Calculated properties

When a surface Ta atom (bonded to 10 Ta, and to Cl and Al of the adsorbate; level with the adsorbate-free surface's top heavy atom) beside reacted AlMe2Cl (split into C2H5Al (on Ta), H (on Ta) and Cl (on Ta)) on Ta(110) (clean surface) (coverage 0.81 × 10¹⁴ cm⁻²) is calculated with PBEsol ΔSCF on r2SCAN+rVV10 geometries (remark: its lab check passed, but had no case like this; other products may be lower), the Ta 4f7/2 BE (vs. EF, one-point calibration to experiment) is 21.98 eV and the XPS chemical shift of Ta 4f7/2 from the substrate component is 0.41 eV.

We ran RPBE ΔSCF on r2SCAN+rVV10 geometries on a surface Ta atom (bonded to 5 N, and to Cl and Ti of the adsorbate; 0.5 Å below the adsorbate-free surface's top heavy atom; one of 2 alike) beside intact adsorbed TiCl4 on clean c-TaN(100) with a distorted structure (coverage 0.65 × 10¹⁴ cm⁻²) (remark: its lab check passed, but had no case like this; the thin slab distorts; the surface is metastable, as it has a lower form; the slab is probably too thin, so it may be 0.4 eV off; its calibration, in a metal, may not carry over) and found that its Ta 4f7/2 BE (vs. EF, one-point calibration to experiment) is 23.76 eV.